Calculated properties

We ran rev-vdW-DF2 on an ordered monolayer of the alcohol C4H10O (R-OH → RO* + H*, R = butyl, H* on a surface anion) on bare rutile TiO2(110) (5.23 molecules per nm², 2 per cell) (remark: this kind of calculation missed its lab check; sensitive to the slab's thickness; not every molecule is bonded to the surface; protons moved, so the layer isn't quite the equation's product) and found that its monolayer thickness (from the uncoated surface's top atom to the molecules', not counting H) is 6.1 Å. When (Zn, Mo)-codoped w-GaN with Zn on 37.5% and Mo on 12.5% of cation sites (stress-free, one quasi-random Ga24Zn18Mo6N48 cell) is calculated with HSE06 (remark: not checked against measurements; only r2SCAN+rVV10 found the lowest electronic state), the longitudinal sound speed along c at open circuit is 6.39 km/s. We ran r2SCAN-D4/SMD//B3LYP-D4 with no outer waters on the aqueous half-reaction [As(C2O4)(OH)4]⁻ + 2 H⁺ + 2 e⁻ ⇌ [As(C2O4)(OH)2]⁻ + 2 H2O (ligand, in any protonation state: oxalate) (remark: the same calculation in ωB97M-V/SMD missed its lab check; the method's mean absolute error on like measurements is 0.26 V) and found that its standard reduction potential vs SHE is 0.39 V. When Al(C₂H₅)(CH₃O) at Al-terminated ZrAl₃(110) (D0₂₃ phase) is calculated with optB88-vdW//rev-vdW-DF2 (remark: the same calculation in rev-vdW-DF2 missed its lab check), the formation energy (against Al(s), CH4(g), H2O(g) and H2(g)) is -0.16 eV.